Task: estimate the B3LYP-D4/C-PCM result for the first transition state in the aqueous cleavage of the Hf-N bond of Hf(OH)3-NH2 (a cluster model of the oxidised surface of a nitride of Hf) by HF (3 further explicit waters, etchant at 1 mol/L, a path on which the metal first binds the new group; at this point: Hf-F forms).
Answer: Hf(central)–N(leaving) bond length 2.364 Å, magnitude of the imaginary frequency ν‡ 119 cm⁻¹, length of the partially formed Hf-F bond 2.859 Å and ∠(forming bond, bond to LG) 64 °

Task: estimate the ωB97X-D3(BJ) result for gaseous Hf(NMe2)(OH)3⁺ (doublet, cation of: (dimethylamido)trihydroxohafnium).
Answer: d(Hf–N) 2.237 Å, Hf–O distance (center to ligand) 1.903 Å, smallest angle between Hf–N and Hf–O bonds at the same Hf atom 102 °, largest N–Hf–O bond angle 103 °, smallest O–Hf–O bond angle 115 ° and largest O–Hf–O bond angle 116 °

Task: estimate the ωB97X-D3(BJ) result for the reactant complex of the gas-phase reaction Hf(N(CH3)2)3Cp + Si(NH2)4 → Hf(NHSi(NH2)3)(N(CH3)2)2Cp + HN(CH3)2 (singlet; second reactant: a molecular model of an amino group; surface modeled: silicon nitride).
Answer: Hf–N distance (bond broken in the reaction) 2.40 Å, Mayer bond index of the Hf-N bond that the reaction cleaves 0.43, H–N distance (bond broken in the reaction) 1.01 Å, Mayer bond index of the H-N bond that the reaction cleaves 0.91, Hf–N separation for the bond created by the reaction 2.40 Å and Mayer bond order for the hafnium–nitrogen bond established in the course of the reaction 0.44

Task: estimate the ωB97X-D3(BJ) result for gaseous Hf(NCO) (name: (isocyanato)hafnium).
Answer: d(Hf–N) 2.011 Å